| Compound | Method | Remark | Work of separation W_sep [J m⁻²] |
|---|---|---|---|
| film of P213 CoSi(100) on P42/mnm SnO2(100) | r2SCAN+rVV10 | this method failed a lab check: work of separation | 1.80 |